* diindium pentatelluride in I4/m, tetragonal, (001) biaxial strain, ε = -3%: r2SCAN E_strain 7.957 meV atom⁻¹, mean biaxial stress (tension positive) -1.332 GPa
* ordered Ba0.8Sr0.2Te in R-3m, rhombohedral, +3.6% uniaxial strain parallel to [0001]: SevenNet-0 (machine-learned potential) E_strain 4.114 meV atom⁻¹, uniaxial stress σ (positive in tension) 0.936 GPa
* cubic diamond (carbon), (110) biaxial strain, ε = +3%: r2SCAN E_strain 37.61 meV atom⁻¹, mean biaxial stress (tension positive) 33.51 GPa
* ordered Ta0.5Nb0.5CoSi in P-4m2, tetragonal, (001) biaxial strain, ε = +0.75%: MACE-MPA-0 (machine-learned potential) E_strain 1.584 meV atom⁻¹, mean biaxial stress (tension positive) 2.210 GPa
* Ba3Au2Zn2As4 in P-3m1, -1.5% uniaxial strain along [1-100]: r2SCAN E_strain 1.524 meV atom⁻¹, uniaxial stress σ (positive in tension) -1.355 GPa
* ordered Cs0.25K0.75H in I4/mmm, tetragonal, (001) biaxial strain, ε = +0.8%: LDA E_strain 0.297 meV atom⁻¹, mean biaxial stress (tension positive) 0.299 GPa
* InGa6P7 in Imm2, +2.4% biaxial strain in the (001) plane: PBEsol E_strain 9.312 meV atom⁻¹, mean biaxial stress (tension positive) 2.906 GPa
* cubic double perovskite strontium aluminum niobate, (110) biaxial strain, ε = +0.5%: r2SCAN E_strain 0.707 meV atom⁻¹, mean biaxial stress (tension positive) 1.903 GPa
* wolframite-type magnesium wolframate, (001) biaxial strain, ε = -1%: SCAN+rVV10 E_strain 2.294 meV atom⁻¹, mean biaxial stress (tension positive) -3.081 GPa
* stannite-type Cu2CdSiTe4, (110) biaxial strain, ε = +3%: r2SCAN+D3(BJ)-ATM E_strain 15.26 meV atom⁻¹, mean biaxial stress (tension positive) 2.875 GPa
* Mo3Ir in Pm-3n, cubic, +2% strain along [111], no Poisson relaxation: PET-OMat-S (machine-learned potential) E_strain 6.532 meV atom⁻¹, uniaxial stress σ (positive in tension) 6.605 GPa
* Ca2Al2Se5 in P-3m1, +1% biaxial strain in the (0001) plane: r2SCAN+D3(BJ) E_strain 1.631 meV atom⁻¹, mean biaxial stress (tension positive) 1.001 GPa
* CuHg2GaTe3S in Cm, monoclinic, (001) biaxial strain, ε = +1.2%: PET-OMAD-S+D3(BJ) (machine-learned potential) E_strain 1.078 meV atom⁻¹, mean biaxial stress (tension positive) 0.514 GPa
* GaAl2PAs2 in I-4m2, tetragonal, +1% uniaxial strain parallel to [001]: GFN1-xTB (tight binding) E_strain 0.396 meV atom⁻¹, uniaxial stress σ (positive in tension) 0.578 GPa
* mercuric molybdate in C2/c, monoclinic, (100) biaxial strain, ε = -1.2%: r2SCAN+SOC E_strain 1.112 meV atom⁻¹, mean biaxial stress (tension positive) -1.103 GPa
* InGa3NAs3 in Pm, +3% biaxial strain in the (010) plane, other dimensions held: SevenNet-0 (machine-learned potential) E_strain 13.29 meV atom⁻¹, mean biaxial stress (tension positive) 3.061 GPa